{"formula": "Cu on B's site in free-standing monolayer h-BN", "xc": "hybrid DFT (HSE06)", "remark": "the conduction band edge is a weakly bound state; such values missed their lab check", "(0/−1) CTL below the CBM [eV]": 2.82}
{"formula": "aqueous equilibrium [Fe(CN)5(H2O)]³⁻ + CN⁻ ⇌ [Fe(CN)6]⁴⁻ + H2O", "case": "ligand, in any protonation state: cyanide", "xc": "PBE0-D3(BJ)/SMD//B3LYP-D4 with 12 explicit outer waters", "remark": "the same calculation in ωB97M-V/SMD missed its lab check; the method's mean absolute error on like measurements is 2.2 log units; a species may have a lower form", "log10 of the stability constant at 25 °C": 9.9}
{"formula": "substitutional P at the Al site 4.4 Å below the Al/Ir-terminated IrAl(110) surface", "xc": "r2SCAN+rVV10 on rescaled rev-vdW-DF2 geometries", "remark": "the same calculation in rev-vdW-DF2 missed its lab check on pure metals", "substitution energy of P for Al (P referenced to gas-phase PH₃ minus 3/2 H₂, Al to solid Al) [eV]": 2.92}
{"formula": "H-capped Si(100)-(2×1) dimer surface, one H per dimer atom, after I substitution of 1.7 H per square nanometre", "case": "removal of one surface atom as SiI(g), simulation cell with a 1.18 nm² cross-section parallel to the surface", "xc": "rev-vdW-DF2//r2SCAN+rVV10", "remark": "not checked against measurements; an upper bound", "removal energy at the easiest site found, with any ligands taken from the surface [eV]": 5.98}
{"formula": "bare Ir(111)", "case": "ordered monolayer of the phosphonic acid C8H19O3P (R-PO(OH)2 → RPO3H* + ½ H2, R = octyl)", "xc": "optB88-vdW on rev-vdW-DF2 geometries", "remark": "this kind of calculation missed its lab check", "grafting density giving the lowest per-molecule energy (of 3.93, 4.49 and 5.24) [molecules/nm²]": 3.93}
{"formula": "a-InGaO (In:Ga = 1:5)", "case": "Ga atom (bonded to 4 O; 3.78 Å from the defect) at an O vacancy holding one H (charge -1; as H on metal; the missing O was bonded to 3 Ga; nearest metals Ga at 1.6 Å, In at 1.8 Å, Ga at 2.1 Å, Ga at 3.1 Å and Ga at 3.4 Å)", "xc": "LAK on r2SCAN geometries", "remark": "such values missed their lab check; a learned potential made the glass; metals trap two of the electrons, and in HSE06 such forms are almost never as stable as charge +1", "C_Q (e²qQ/h) of ⁷¹Ga [MHz]": -16.9}
{"formula": "amorphous In-Ga-Zn oxide (In:Ga:Zn = 3:1:2)", "case": "O atom (neighbours Zn at 2.00 Å (which has 4 O), Zn at 2.00 Å (4 O), Ga at 2.09 Å (5 O), In at 2.16 Å (6 O)), defect-free, quenched sample 1", "xc": "r2SCAN ΔSCF", "remark": "not checked against measurements; a learned potential made the glass", "O 1s binding energy relative to the average for oxygen in the defect-free film [eV]": -0.15}
{"formula": "fluorinated wurtzite ZnO(0001) surface with an initial bridging F coverage of 5.6 nm⁻² and 5.5 O atoms per nm² each replaced by 2 F atoms", "case": "reaction O(surface) + F2(g) → 2 F(surface) + 1/2 O2(g), simulation cell with a 1.08 nm² cross-section parallel to the surface", "xc": "HSE06//r2SCAN+rVV10", "remark": "not checked against measurements; the polar slab has an unscreened field", "mean ΔE_rxn from zero up to this coverage [eV]": -4.74}
{"formula": "F-for-O substitution at a (112̄0)-plane 180° domain wall in the R3c phase of LiNbO₃", "case": "on the Y wall with the defect in charge state +1 at (0.875, 0.25, 0.625) of the paraelectric parent's rhombohedral cell, one defect every 82 Å² of wall", "xc": "r2SCAN+rVV10", "remark": "not checked against measurements; uncorrected for its images' field, which can attract the wall", "barrier to the wall stepping through the defect in the more favourable direction [eV]": 0.080, "activation energy for the domain wall to step through the defect (harder direction) [eV]": 0.101, "largest overall uphill energy for the domain wall to get past the defect, easier of the two directions [eV]": 0.274, "highest overall energy barrier for domain-wall motion past the defect in the harder direction [eV]": 0.313}
{"formula": "Si dangling bond bonded to two C atoms and one N atom near the interface between nitrided SiO₂ and 4H-SiC(112̄0)", "case": "0.6 Å into the 4H-SiC from interface 1, total charge 0, reaction: Si-H + H2O → Si-OH + H2", "xc": "r2SCAN + transition-state theory with a kT/h prefactor", "remark": "one path at one site in one model; not checked against measurements", "lg(k_f/s⁻¹), ZPE-corrected, at 125 °C": 1.3, "lg(k_f/s⁻¹), ZPE-corrected, at 400 °C": 6.3, "log10 of the ZPE-corrected reverse rate constant in s⁻¹ at 125 °C": -5.6, "log10 of the ZPE-corrected reverse rate constant in s⁻¹ at 400 °C": 2.2}
{"formula": "polar orthorhombic (Pca21) HfO2 with Ca on 3.12% of the cation sites and Nb on 6.25% of the cation sites", "case": "stress-free, one quasi-random Hf29Nb2CaO64 cell", "xc": "r2SCAN+rVV10", "remark": "not checked against measurements", "polycrystalline bulk modulus in the Hill approximation [GPa]": 221, "VRH shear modulus [GPa]": 117}
{"formula": "Ta-substituted TiO₂ (rutile phase, 4 Ta replacing Ti, 1 Ti vacancy, 12 f.u. cell)", "case": "most stable ordering identified (P1), optimized at zero stress, undistorted rutile axes labeled so that a ≤ b", "xc": "DFT-PBEsol", "remark": "not checked against measurements; the rutile cell can't hold a distortion that may lower it; functionals disagree on whether it's polar; the cell is polar, so this may be a frozen ferroelectric's response; undoped rutile TiO2 comes out much too soft; includes local shifts around the defects", "polarization estimated from nominal ionic charges [μC cm⁻²]": 4.3}
{"formula": "H2S adsorbed on hydroxylated monoclinic ZrO2(-111), with 4.5 bridging OH per nm²", "case": "coverage 0.75 per nm², reacted: split into SH (on Zr) and H (on O), 1 S-H bond opened", "xc": "r2SCAN+rVV10", "remark": "not checked against measurements; other products may be lower", "E_ads for reactive adsorption from the gas phase (negative if exothermic) [eV]": -1.19}
{"formula": "SiO₂ film on the Si(001) substrate in model 2", "case": "Si atom (bonded to 4 O at 1.62 to 1.65 Å; 3.9 Å from the defect's centre; 2.3 Å into the amorphous SiO2 from the interface) at interstitial H (charge +1; 5.4 Å into the amorphous SiO2 from the interface) in a stack", "xc": "hybrid DFT (HSE06)", "remark": "one small model of the interface", "IAO partial charge on Si in the ground state [e]": 1.84}
{"formula": "the aqueous cleavage of the Ge-O bond of GeCl2(OH)-OGeH3 (a cluster model of GeO2) by HF with H3O⁺", "case": "3 further explicit waters, etchant at 1 mol/L, its parts already together, associative path", "xc": "r2SCAN-D4/SMD//B3LYP-D4", "remark": "this method missed its lab check", "activation free energy at 25 °C (largest rise from the reactants or any earlier minimum) [kJ/mol]": 39.9, "log₁₀(k_TST/s⁻¹) per bond (25 °C, [preassociated etchant] = 1 M)": 5.8}
{"formula": "2×1-reconstructed silicon (001) surface passivated with hydrogen", "case": "reaction SiH3CH3(g) + H* → SiH2CH3* + H2(g) (exchange with a surface group; the two bonds swap partners) at a surface Ge atom next to Si, calculated in a cell of 2.36 square nanometers", "xc": "HSE06-D3(BJ)//r2SCAN+rVV10 with a CCSD(T) cluster correction", "remark": "not checked against measurements", "binding energy of the reactant to the surface (negative if bound) [eV]": -0.32, "net energy change from isolated reactants to isolated products [eV]": -0.35}
{"formula": "the gas-phase dissociative ionization e⁻ + C2HF3 → C2F3⁺ + H + 2 e⁻", "case": "parent molecule: trifluoroethylene", "xc": "CCSD(T)//ωB97X-D3(BJ)", "remark": "a ground state's spin is unsure", "thermochemical threshold at 0 K [eV]": 15.13}
{"formula": "OH-terminated α-cristobalite SiO₂(101), 4.9 single SiOH/nm²", "case": "reaction O-SiMe3* + Sn(NMe2)4 → O-Sn(NMe2)3* + SiMe3(NMe2) (inhibitor's displacement; following O-H* + SiMe3(NMe2) → O-SiMe3* + HNMe2; the grafted Si is bonded to one O of the surface), cell cross-section 1.63 nm² parallel to the surface", "xc": "r2SCAN+rVV10", "interatomic distance of the newly created Sn-O bond in the reaction product [Å]": 1.95}
{"formula": "the V adatom on Si/V-terminated C40 VSi2(11-20)", "case": "ideal cut, lowest-energy termination", "xc": "RPBE", "remark": "the same calculation in r2SCAN missed its lab check on pure metals' adatoms; its lowest form is V on Si's site plus Si adatom; a lower path may exist; uses lower magnetic states in which it wasn't relaxed; this ideal face wouldn't be stable in equilibrium", "energy barrier to migration parallel to [001] [eV]": 2.26, "E_f + E_m, diffusion ∥ [001], stoichiometric, 300 °C [eV]": 3.38, "migration barrier along [001] relative to the lowest metastable state on the path [eV]": 1.63, "E_m (⊥ [001]) [eV]": 1.54, "Arrhenius activation energy for diffusion (formation + migration) at right angles to [001], stoichiometric material at 300 °C [eV]": 2.65, "transition-state energy above the lowest-lying metastable state on the migration path across [001] [eV]": 0.91}
{"formula": "atomic nitrogen on the ruthenium (0001) surface with all fcc hollow sites occupied by hydrogen", "case": "coverage of 0.99 × 10¹⁴ cm⁻²", "xc": "RPA@PBEsol//r2SCAN+rVV10", "remark": "not checked against measurements; at best metastable, as a reacted form is lower in r2SCAN+rVV10; a bond of the surface opens", "adsorption energy, defined as E(adsorbate/surface) − E(surface) − E(free adsorbate) [eV]": -3.73}
{"formula": "amorphous Ga-Zn oxide (Ga:Zn = 1:5)", "case": "O atom (bonded to 4 Zn; 3.66 Å from the defect) at an O vacancy holding one H (charge -1; as H on metal; the missing O was bonded to 4 Zn; nearest metals Zn at 1.4 Å, Zn at 1.6 Å, Zn at 1.8 Å, Zn at 2.2 Å and Zn at 3.6 Å)", "xc": "LAK on r2SCAN geometries", "remark": "such values missed their lab check; a learned potential made the glass; metals trap two of the electrons, and in HSE06 such forms are almost never as stable as charge +1", "electric quadrupole coupling constant C_Q of the O-17 nucleus [MHz]": -2.90}
{"formula": "pristine Co(0001)", "case": "ordered monolayer of the amine C8H19N (R-NH2 → RNH2*, R = octyl), molecular coverage 5.44 nm⁻², 2 per periodic cell", "xc": "r2SCAN+rVV10 on rev-vdW-DF2 geometries", "remark": "this kind of calculation missed its lab check; such changes were mostly too negative", "work function shift ΔΦ on coating [eV]": -3.29}
{"formula": "Ti(CH₃)Cl₂ on Al-terminated γ-TiAl(110)", "xc": "r2SCAN+rVV10//rev-vdW-DF2", "remark": "the same calculation in rev-vdW-DF2 missed its lab check; the energy of spin polarization is rev-vdW-DF2's; the slab's lower magnetic state isn't used", "energy of formation from Ti(s), CH₄(g), HCl(g) and H₂(g) [eV]": -3.74}
{"formula": "gaseous ZrCpBr3⁺", "case": "doublet, cation of: tribromo(cyclopentadienyl)zirconium", "xc": "ωB97X-D3(BJ)", "Br-Zr-Cp angle (min.) [°]": 99, "maximum Br–Zr–Cp angle [°]": 114}